PBE0-D3(BJ)//ωB97X-D3(BJ) predicts that the gas-phase ligand transfer Co(acac)2 + SiH2I2 -> Co(acac)I + SiH2IOC(CH3)(CHC(CH3)(O)) (acac: acetylacetonate) (remark: not checked against measurements) has a ΔrH(298 K) of 22.7 kJ mol⁻¹.

DFT-r2SCAN gives the (N_O + P_Si) complex in zircon-type ZrSiO4 (Cs-symmetric defect, net charge 0) a N–P bond length at the defect of 1.558 Å and a total spin magnetic moment of 0 μB.

BEEF-vdW on rev-vdW-DF2 geometries gives an ordered monolayer of the phosphonic acid C6H2F5O3P (R-PO(OH)2 → RPO3H* + ½ H2, R = pentafluorophenyl) on pristine Cu(111) (remark: this kind of calculation missed its lab check) an optimal packing density among 2.6, 3.04 and 3.64 (lowest energy per molecule) of 3.64 molecules/nm².

TASK on r²SCAN+rVV10 geometries gives a ferroelectric o-phase (Pca21) ZrO2 (001) layer between two grounded W (110) contacts (8 cation planes thick, bcc W strained to fit the film, abrupt single-domain model, polarization counted from cubic fluorite, with 1/2 O removed for each outermost cation at its top interface, polarized away from the top interface) (remark: not checked against measurements) an Ez in the film (+z along the out-of-plane polarization) of 3.2 MV/cm.